r²SCAN predicts that tetragonal MgRu2Ta (#123) has a DOS at EF with SOC of 0.50 per eV per atom and a SOC-corrected cohesive energy of 5.76 eV/atom. r²SCAN predicts that cubic MgPtYZn (#216) has a DOS at EF with SOC of 0.50 per eV per atom and a SOC-corrected cohesive energy of 3.81 eV/atom. r²SCAN gives BaSrAgSn (F-43m) a DOS at EF with SOC of 0.68 per eV per atom. r²SCAN predicts that orthorhombic MgO6Pd2Pt (#65) has a DOS at EF with SOC of 0.06 per eV per atom. r2SCAN+rVV10 gives orthorhombic As4Ba3Ta (#62) a DOS at EF with SOC of 0.13 per eV per atom. r²SCAN gives tetragonal AsCa2Pd4Sn3 (#115) a DOS at EF with SOC of 0.46 per eV per atom. r²SCAN gives monoclinic C3Ta2V (#12) a DOS at EF with SOC of 0.31 per eV per atom and a SOC-corrected cohesive energy of 7.70 eV/atom. r²SCAN predicts that rhombohedral Pt8Y3Zn (#160) has a DOS at EF with SOC of 0.48 per eV per atom and a SOC-corrected cohesive energy of 5.57 eV/atom. r²SCAN gives rhombohedral Al8Bi3Sr14 (#148) a DOS at EF with SOC of 0.30 per eV per atom. r²SCAN gives orthorhombic As2AuY (#64) a DOS at EF with SOC of 0.15 per eV per atom. r²SCAN gives trigonal Ge2PdPt2Sr (#164) a DOS at EF with SOC of 0.43 per eV per atom. r²SCAN predicts that tetragonal Ge3Pt7Sr2Zr (#119) has a DOS at EF with SOC of 0.38 per eV per atom. r²SCAN gives monoclinic Au5Ir2La4 (#10) a DOS at EF with SOC of 0.46 per eV per atom. r²SCAN gives hexagonal AuInTb (#189) a DOS at EF with SOC of 0.33 per eV per atom. r²SCAN gives hexagonal AlAu2Hf (#194) a DOS at EF with SOC of 0.45 per eV per atom. r²SCAN predicts that orthorhombic NTa3Zn (#63) has a DOS at EF with SOC of 0.32 per eV per atom and a SOC-corrected cohesive energy of 6.39 eV/atom.